HSE06 hybrid DFT predicts that SrGaUO5 (space group C2/c) has a sizes of the largest moments within atomic spheres (U) of 0.88 μB.